Calculated properties

Within r2SCAN meta-GGA, MgFeIr [Cmcm, No. 63] is found to have a V/N of 15.1 Å3/atom. Within r2SCAN meta-GGA, the (10-1) facet of layered double perovskite La2CuSnO6 is found to have an E_surf of 1.20 J/m2. Cu16Hg8AuSi7Te24S8 [P1, No. 1] was studied in r2SCAN+rVV10, where its E_form equals -0.17 eV per atom. Within r2SCAN meta-GGA, interstitial O in HfTiC2 [R-3m] is found to have a M_tot(host cell + one O atom) − M_tot(host cell) of 0.00 Bohr magnetons. Within RPBE, YHf2N3 [C2/m] is found to have a ΔE_C (RPBE) of 2.73 eV. Within the study of adsorption in HSE06 (starting from r2SCAN's structures), the (110) facet of ZrMo2Al4 [I4/mmm, No. 139] is found to have a HSE06-calculated chlorine adsorption energy ΔE_Cl of -1.899 eV. Within HSE06 hybrid DFT, Hg2CdS3 [Cc, No. 9] is found to have a calculated direct gap E_g^dir of 0.95 eV and a calculated fundamental gap including spin–orbit effects of 0.94 eV. The (310) facet of Mg2GeO4 [Fd-3m, No. 227] was studied in r2SCAN+rVV10, where its E_surf equals 2.08 J/m2.